DFT results

| Compound | Space group | Functional | Remark | Result |
|---|---|---|---|---|
| CaYPtGa | Amm2 | LDA | doubtful: it relaxed to a cell whose proportions differ from the given one's by over 8% | calculated band-gap energy 0.00 eV |
| FeCo<sub>3</sub>Mn<sub>4</sub> | Im-3m | MEAM (force field) | - | lowest optical-branch frequency at the BZ center (negative for an imaginary mode) -58.81 cm⁻¹ |